DFT results

compound; system; method; remark; result
antipolar orthorhombic (Pbca) ZrO2 with Ta on 12.5% of the cation sites and compensating vacancies on 3.12% of the cation sites; stress-free, one quasi-random Zr27Ta4O64 cell; r²SCAN; not checked against measurements; E − E_Pca2_1 -8.7 meV per formula unit
amorphous In-Ga-Zn-O (In:Ga:Zn = 2:2:1); Ga atom (bonded to 5 O at 1.88 to 2.05 Å), defect-free, quenched sample 1; LAK on r2SCAN geometries; "such values missed their lab check; a learned potential made the glass; the sign means little, as η is near 1"; C_Q (e²qQ/h) of ⁷¹Ga -25.3 MHz
amorphous In-Zn mixed oxide with a molar In-to-Zn ratio of 1:1; "O atom (bonded to 1 In and 3 Zn; 3.11 Å from the defect) at an O vacancy holding one H (charge -1; as H on metal; the missing O was bonded to 1 In and 3 Zn; nearest metals Zn at 1.8 Å, Zn at 2.1 Å, In at 2.2 Å, Zn at 2.4 Å and Zn at 3.3 Å)"; LAK on r2SCAN geometries; "such values missed their lab check; a learned potential made the glass; it may ionize in a larger cell; metals trap two of the electrons, and in HSE06 such forms are almost never as stable as charge +1"; ¹⁷O quadrupolar coupling constant C_Q -1.33 MHz
pyridine adsorbed on hydroxylated hexagonal La2O3(0001), with 10.0 OH per nm²; coverage 0.83 per nm², intact; ωB97M-V//r2SCAN+rVV10; "not checked against measurements; one of several forms of this termination; the surface is metastable, as it has a lower form"; adsorption energy, defined as E(adsorbate/surface) − E(surface) − E(free adsorbate) -0.74 eV
Ir(111)-(2×2) with 0.25 ML of O in fcc sites; "C atom (in C2H5Ga; bonded to 2 H, C and Ga) of reacted GaEt3 (split into C2H5Ga (on Ir and O), C2H5 (on O) and C2H5 (on Ir)), coverage 0.98 per nm²"; PBEsol ΔSCF on r2SCAN+rVV10 geometries; "its lab check passed, but had no case like this; other products may be lower"; C 1s core-electron binding energy (CEBE) from E_F on a scale anchored to one measured line 283.63 eV
m-phase ZrO2 (P21/c) containing indium at 6.25% and tantalum at 6.25% of all cations; stress-free, one quasi-random Zr28In2Ta2O64 cell; r2SCAN+rVV10; -; "average dynamical charge of In, Born (transverse) 3.71 e; average dynamical charge of Zr, Born (transverse) 5.30 e; average dynamical charge of Ta, Born (transverse) 6.33 e; average dynamical charge of O, Born (transverse) -2.63 e"
an isolated pair of neutral Be and Bi atoms; lowest electronic state found, relative to the separate atoms; scalar-relativistic r2SCAN; not checked against measurements; "potential energy of interaction with the atoms 0.15 Å apart 9532.6 eV; potential energy of interaction with the atoms 0.2 Å apart 5327.3 eV; potential energy of interaction with the atoms 0.25 Å apart 3323.0 eV; potential energy of interaction with the atoms 0.3 Å apart 2205.7 eV; potential energy of interaction with the atoms 0.35 Å apart 1513.4 eV; potential energy of interaction with the atoms 0.4 Å apart 1070.0 eV"
transition state of the gas-phase reaction HfCpCl3 + cyclo[OSiH2OSiH2OSiH2OSiH2] → Hf(OSiH2OSiH2OSiH2OSiH2(cyclo[CHCHCHCHCH]))Cl3; "singlet path; second reactant: a molecular model of a siloxane ring of four Si; surface modeled: silica"; ωB97X-D3(BJ); another of the model's groups binds in the highest saddle, which may lie too low; "d(Hf–C) of the breaking bond 2.61 Å; Mayer bond order for the Hf-C bond being cleaved 1.05; d(Si–O) of the breaking bond 1.79 Å; Mayer bond order for the Si-O bond being cleaved 0.75; forming Hf–O bond length 2.23 Å; Mayer bond order of the incipient Hf···O bond 0.39"
underdense amorphous InGaZnO4 of density 5.24 g/cm³; "Zn atom (bonded to 3 O and 1 H; to 4 O without the defect; 1.71 Å from the defect) at interstitial H (charge -1; as H on metal; nearest metals Zn at 1.6 Å, Zn at 1.7 Å, In at 3.3 Å, Zn at 3.4 Å and Zn at 3.4 Å)"; HSE06 on r2SCAN geometries; "such values missed their lab check; a learned potential made the glass; usually not the lowest form at this charge"; ⁶⁷Zn quadrupole coupling C_Q (eQV_zz/h) -14.7 MHz
γ-TiAl(110) (Al termination) with a NH adlayer; 1.37 nm² cell; rev-vdW-DF2; "not checked against measurements; the surface itself rearranges"; "ΔE_f per adsorbate at 13.1 nm^-2 vs. NH3(g) and H2(g), mean -0.87 eV; ΔE_f per adsorbate at 17.5 nm^-2 vs. NH3(g) and H2(g), mean -0.73 eV"
Ge-doped m-Hf0.5Zr0.5O2 (P21/c), 6.25 cat% Ge; clamped to the polar phase's (001) plane at -2% biaxial strain, in its own lowest orientation, one quasi-random Hf15Zr15Ge2O64 cell; r²SCAN; not checked against measurements; energy relative to the polar orthorhombic Pca2_1 film -44.6 meV per formula unit
gas-phase reaction HfCpCl3 + Si(NH2)4 → Hf(NHSi(NH2)3)CpCl2 + HCl; "second reactant: a molecular model of an amino group; surface modeled: silicon nitride"; transition-state theory with Eckart tunneling on PBE0-D3(BJ)//ωB97X-D3(BJ); "not checked against measurements; the pair has a much lower bound form, so the molecule may stay on the site instead; another of the model's groups binds in the highest saddle, which may lie too low"; "log10 k at 100 °C (high-pressure limit, k in cm³ molecule⁻¹ s⁻¹) -15.9; log10 k at 200 °C (high-pressure limit, k in cm³ molecule⁻¹ s⁻¹) -16.0; log10 k at 300 °C (high-pressure limit, k in cm³ molecule⁻¹ s⁻¹) -16.2; log10 k at 400 °C (high-pressure limit, k in cm³ molecule⁻¹ s⁻¹) -16.3"
gas-phase reaction [VF4]2 → 2 VF4; -; PBE0-D3(BJ); "not checked against measurements; a ground state's spin is unsure"; "ΔH_298K of dissociation 35.5 kJ/mol; entropy of reaction, ΔS_rxn (T = 298 K, P = 1 bar) 188 J/(mol K)"
AlMe2Cl adsorbed on amorphous SiO2 with 2.1 OSiMe3 and 2.1 OH per nm²; coverage 0.69 per nm², intact; ωB97M-V//r2SCAN+rVV10; "not checked against measurements; distant slab atoms move, so it may depend on the cell's size; one small patch, and a learned potential made the glass; counts from the monomer, though the vapour can be largely dimers; the surface is metastable, as it has a lower form"; adsorption energy, defined as E(adsorbate/surface) − E(surface) − E(free adsorbate) -1.40 eV
adatom of zirconium on the C49 ZrSi2(001) surface terminated by both silicon and zirconium; ideal cut; RPBE + transition-state theory with r2SCAN vibrations; "the same calculation in r2SCAN missed its lab check on pure metals' adatoms; its lowest form is Zr on Si's site plus Si adatom; a lower path may exist; uses lower magnetic states in which it wasn't relaxed; this ideal face wouldn't be stable in equilibrium"; "log10 of the defect diffusion coefficient in cm²/s at 300 °C perpendicular to [100] -28.4; base-10 logarithm of the surface mass-transport coefficient δD in cm³ s⁻¹ across [100] at 100 °C, stoichiometric material -75.0; base-10 logarithm of the surface mass-transport coefficient δD in cm³ s⁻¹ across [100] at 300 °C, stoichiometric material -51.6; base-10 logarithm of the surface mass-transport coefficient δD in cm³ s⁻¹ across [100] at 400 °C, stoichiometric material -45.2"
polar orthorhombic Hf0.5Zr0.5O2 (space group 29) with cation-site Y at 6.25% and compensating O vacancies on 1.56% of the O sublattice; (001) film at +1% biaxial strain, one quasi-random Hf15Zr15Y2O63 cell, uniform polarization reversal with the polar and spacer layers swapping roles; r²SCAN; not checked against measurements; "ferroelectric switching energy barrier 25.5 meV per formula unit; energy of the switched state relative to the initial state, with the dopant sites unchanged 12.3 meV per formula unit; P_s = ΔP/2 along the c axis 42.9 μC/cm2"
aqueous-phase [Zn(H2O)6]2+; octahedral, singlet; ωB97M-V/SMD//B3LYP-D4 with no outer waters; -; "IAO partial charge of Zn 1.58 e; mean q_IAO per H₂O ligand 0.07 e; most positive IAO partial charge among the hydrogen atoms 0.436 e"
N on O's site in amorphous In-Zn oxide (In:Zn = 2:1); at an O site originally bonded to In at 2.09 Å, In at 2.22 Å, In at 2.25 Å, Zn at 2.47 Å; HSE06 (relaxed in HSE06); "a learned potential made the glass; not checked against measurements, and a related check on crystals missed; one site in one model; includes a lasting rearrangement of the glass"; "ΔE for filling V_O with ½N2 (q = 0 → -1, E_F = E_CBM, negative if favorable) 1.09 eV; ΔE for filling V_O with ½N2 (q = +2 → -1, E_F = E_CBM, negative if favorable) 2.48 eV"
Cl substituting for Ir at the Σ5 (310)[001] symmetric tilt grain boundary in IrAl with the CsCl structure; one solute atom per 0.85 nm²; r²SCAN; not checked against measurements; "solute-induced change in the work of separation per solute atom in the Rice-Wang model, lowest-energy site on either fracture surface (negative = embrittling) -3.82 eV; change in ideal work of separation per area, solute in its most stable free-surface site on either side -0.72 J m⁻²; free-surface segregation energy ΔE_seg^FS in IrAl, relative to the solute on a substitutional bulk site, for the most stable site on either fracture surface (negative = segregation favored) -6.06 eV"
reactant complex of the gas-phase oxidative addition Ru(cod)(CO)2 + NH3 → RuH(NH2)(cod)(CO)2; "singlet; cod: 1,5-cyclooctadiene"; PBE0-D3(BJ)//ωB97X-D3(BJ); not checked against measurements; enthalpy change from the free reactants at 298 K -69.4 kJ/mol
clean α-Al2O3(0001) surface; reaction Al(hfac)3* + 3 H* (on O) → Al vacancy holding 3 H + Al(hfac)3(g) at a top Al atom (originally bonded to 3 O), 1.37 nm² cell; rev-vdW-DF2//r2SCAN+rVV10; "not checked against measurements; a state may be metastable; crowded by its periodic images"; etch product desorption energy 4.15 eV
an isolated pair of neutral Sr and La atoms; lowest electronic state found, classical scattering by the repulsive part of the potential, Sr striking La at rest, by laboratory energy; scalar-relativistic r2SCAN; not checked against measurements; "nuclear stopping cross section per target atom at a projectile energy of 163 eV 451 eV Å²; nuclear stopping cross section per target atom at a projectile energy of 489 eV 828 eV Å²; nuclear stopping cross section per target atom at a projectile energy of 1631 eV 1470 eV Å²; nuclear stopping cross section per target atom at a projectile energy of 4892 eV 2350 eV Å²"
amorphous In-Zn oxide (In:Zn = 1:5); Zn atom (bonded to 5 O at 1.96 to 2.39 Å), defect-free, quenched sample 2; r²SCAN; "such values missed their lab check; a learned potential made the glass; the sign means little, as η is near 1"; "⁶⁷Zn quadrupole coupling C_Q (eQV_zz/h) -14.5 MHz; electric-field-gradient (EFG) asymmetry η 0.90"
beryllium- and fluorine-doped TiO2 anatase (1 Be in place of titanium and 2 F in place of oxygen in 16 formula units); lowest arrangement found, stress-free, space group P1; r2SCAN+rVV10; not checked against measurements; "relative contribution of O orbitals to the VB edge 0.96; fractional contribution of titanium to the conduction band edge 0.97"